Simulation summary

Q: What does GGA-PBEsol give for the (110) surface of Fr2NbBr6 (space group Fm-3m) (7.6 Å film)?
A: The density of states within about 0.2 eV of the Fermi energy is 1.319 states/eV per atom.

Task: estimate the HSE06 hybrid DFT result for the (0001) surface of Ir3Rh (space group P63/mmc) (4.4 Å film).
Answer: density of states within about 0.2 eV of the Fermi energy 0.756 states/eV per atom

Task: estimate the HSE06 hybrid DFT result for a (10-10) film of Hf2Co3Ge (about 9 Å thick (on the ordered crystal's own axes), with Mn for the outermost Co).
Answer: density of states within about 0.2 eV of the Fermi energy 0.300 states/eV per atom, electron spin polarization in an energy window around EF 3.71 % and highest spin magnetic moment among all atomic sites 4.178 μ_B

Q: What does r2SCAN meta-GGA give for a (010) slab of MnP-type WP (space group Pnma, #62) (9.7 Å film)?
A: The density of states within about 0.2 eV of the Fermi energy is 0.514 states/eV per atom.